{"formula": "PbZn3STe3", "sg": "R3m", "xc": "r2SCAN+SOC", "formation energy [eV per atom]": -0.48}
{"formula": "Al6TeO12", "sg": "R-3", "xc": "evGW0@PBEsol", "calculated smallest direct gap [eV]": 6.424}
{"formula": "lithium magnesium zinc arsenide (Li2MgZnAs2)", "sg": "P-4m2", "xc": "GGA-PBEsol", "hole mass (harmonic mean over directions) [m_e]": 0.188, "shear modulus (Hill average) [GPa]": 39.78, "Young's modulus (Hill average) [GPa]": 95.71, "elastic constant C11 [GPa]": 109.1, "elastic constant C12 [GPa]": 22.42}
{"formula": "GaAlAsSb", "sg": "Pmc21", "case": "(100) biaxial strain, ε = +0.5%", "xc": "r²SCAN", "calculated band gap [eV]": 0.52}
{"formula": "lanthanum indium silver sulfide (LaIn4AgS8)", "sg": "R3m", "xc": "revTPSS", "remark": "doubtful: it includes the strain energy of another functional's geometry", "energy of mixing from La5AgS8 and In5AgS8 in the F-43m structure [meV/atom]": 42.07}
{"formula": "anti-K2NiF4-type Ca4Bi2O", "case": "under +1.5% shear between [100] and [001]", "xc": "DSH", "calculated band gap [eV]": 1.67}
{"formula": "cesium silver rhodium fluoride (CsAg2RhF6)", "sg": "R-3", "xc": "AK13", "calculated band gap [eV]": 2.50}
{"formula": "Rb2PtF4Cl2", "sg": "I4/mmm", "case": "cell parameters taken from Cs2PtF4Cl2", "xc": "DFT-LDA", "calculated smallest direct gap [eV]": 1.712}
{"formula": "Al2Rh intermetallic", "sg": "C2/m", "xc": "GGA-PBEsol", "formation energy [eV per atom]": -0.60}
{"formula": "FrCsRhF5", "sg": "Pmmm", "xc": "GGA-PBEsol", "formation energy [eV per atom]": -2.20}
{"formula": "Sr2YScNi4Zn2", "sg": "C222", "xc": "DFT-LDA", "formation energy [eV per atom]": -0.16}
{"formula": "Nb2MoAu intermetallic", "sg": "Fm-3m", "xc": "WC", "calculated band gap [eV]": 0.00}
{"formula": "BSi2P", "sg": "I-42d", "case": "at 4 GPa", "xc": "PBEsol+D3", "lowest optical phonon at the zone centre (negative if imaginary) [cm⁻¹]": 186.9}
{"formula": "Pd2Pt3Ag4 intermetallic", "sg": "Fmm2", "xc": "HSE", "formation energy [eV per atom]": -0.03}
{"formula": "yttrium molybdenum nitride (YMoN3)", "sg": "Ama2", "xc": "HSE", "remark": "without LO-TO splitting", "highest zone-center phonon frequency [cm⁻¹]": 966}
{"formula": "Pb3CdS2Se2", "sg": "R3m", "case": "under +3.6% shear between [11-20] and [1-100]", "xc": "DFT-LDA", "energy relative to the unstrained cell [meV/atom]": 2.755, "shear stress [GPa]": 1.002}
{"formula": "strontium calcium arsenide (SrCa2As2)", "sg": "P-3m1", "case": "(0001) biaxial strain, ε = -1.2%", "xc": "r²SCAN", "volume [Å³ per atom]": 30.3}
{"formula": "H2HgNCl", "sg": "Pmma", "case": "+1% [010] uniaxial strain", "xc": "r2SCAN+rVV10", "energy relative to the unstrained cell [meV/atom]": 0.069, "uniaxial stress, positive in tension [GPa]": 0.172}
{"formula": "Ti6PdPt", "sg": "Pm-3", "case": "+2.25% biaxial strain in the (110) plane", "xc": "GGA-PBEsol", "lowest optical phonon at the zone centre (negative if imaginary) [cm⁻¹]": 119.0}
{"formula": "AgSnGaF6", "sg": "P3", "xc": "HSE", "calculated band gap [eV]": 5.00}
{"formula": "PtRhCu2 intermetallic", "sg": "Cmmm", "case": "cell parameters taken from PtAgCu2", "xc": "OFR2", "net magnetic moment [μB per atom]": 0.08}
{"formula": "Ca2CdSbBi", "sg": "Cmc21", "xc": "DD-PBE0", "calculated band gap [eV]": 0.50}
{"formula": "rhombohedral Bi", "sg": "R-3m", "case": "+3% uniaxial strain along [1-100]", "observed": "unstrained Bi (R-3m): smallest direct gap 0.01 eV (semimetal, gap at L point, approximate)", "xc": "HSE", "calculated band gap [eV]": 0.00}
{"formula": "NbWPd2", "sg": "Pmmm", "xc": "AM05", "density of states within about 0.2 eV of the Fermi level [states/eV per atom]": 0.706}
{"formula": "Co5NiPt3 intermetallic", "sg": "P31m", "xc": "HSE", "calculated band gap [eV]": 0.00}
{"formula": "MgCd3Te3S", "sg": "Cm", "xc": "r2SCAN+D3(BJ)-ATM", "remark": "doubtful: it includes the strain energy of another functional's geometry", "formation energy [eV per atom]": -0.74}
{"formula": "TiW intermetallic", "sg": "Amm2", "xc": "SevenNet-0 (machine-learned potential)", "volume [Å³ per atom]": 16.2}
{"formula": "TaNb2N3", "sg": "P4/mmm", "xc": "r2SCAN+SOC", "volume [Å³ per atom]": 12.7}
{"formula": "TiSi3C4", "sg": "P3m1", "case": "+2.4% [1-100] uniaxial strain", "xc": "r²SCAN", "mean transverse strain [%]": -0.401}
{"formula": "RuCo5 intermetallic", "sg": "Cmmm", "xc": "GGA-PBEsol", "remark": "without LO-TO splitting", "highest zone-center phonon frequency [cm⁻¹]": 262}
{"formula": "tetragonal MnN", "case": "+1.5% [110] uniaxial strain", "xc": "MACE-MPA-0 (machine-learned potential)", "remark": "doubtful", "volume [Å³ per atom]": 9.2}
{"formula": "titanium tantalum silicide (TiTa2Si2)", "sg": "P4/mbm", "xc": "GGA-PBEsol", "elastic constant C33 [GPa]": 335.2, "elastic constant C44 [GPa]": 158.9, "Poisson's ratio (Hill average)": 0.228, "longitudinal speed of sound in a polycrystal [km/s]": 6.155, "transverse speed of sound in a polycrystal [km/s]": 3.655, "elastic Debye temperature [K]": 486.9}